1. rutile GeO<sub>2</sub>, vacant Ge site adjacent to a substitutional Sb impurity at the Ge site, charge -2, spin 1/2, about C1 symmetry, nucleus: O with 2 Ge at 1.77 to 1.78 Å, 2.94 Å from the atom with the most spin: HSE06 ¹⁷O Fermi contact term -6.61 MHz, anisotropic ¹⁷O hyperfine coupling constant b (A∥ = a + 2b) -2.98 MHz, net unpaired spin inside the atomic Voronoi polyhedron 0.016 electrons, N<sub>s</sub>↑ − N<sub>s</sub>↓ in the atom's PAW sphere 0.001 electrons, p-projected spin magnetization within the atom's PAW sphere 0.014 electrons
2. alpha-Al<sub>2</sub>O<sub>3</sub> [R-3c], vacant Al site adjacent to a substitutional Hf impurity at the Al site, charge -3, spin 1/2, about C1 symmetry, nucleus: O with 3 Al at 1.81 to 1.93 Å and 1 Hf at 2.15 Å, 2.15 Å from the atom with the most spin: DD-PBE0 on HSE06 geometries ¹⁷O Fermi contact term 2.68 MHz, anisotropic ¹⁷O hyperfine coupling constant b (A∥ = a + 2b) -4.00 MHz, ¹⁷O nuclear quadrupole coupling e²Qq/h 1.97 MHz, net unpaired spin inside the atomic Voronoi polyhedron 0.056 electrons